Computed values

HgSnF6 (R-3)
functional: r²SCAN
remark: doubtful: two programs disagree under PBEsol
optical anisotropy Δn (ne − no): 0.035

SrCd2Ag3 (P6/mmm)
functional: r²SCAN
intrinsic resistivity at 300 K: 10.5 μΩ·cm

Cs2TaOBrCl4 (I4mm)
functional: r2SCAN0
calculated Eg: 4.51 eV

K3GeSe3 (C2/m), -3.6% biaxial strain in (010), no Poisson relaxation
functional: r²SCAN
mean in-plane normal stress in the tension-positive convention: -2.334 GPa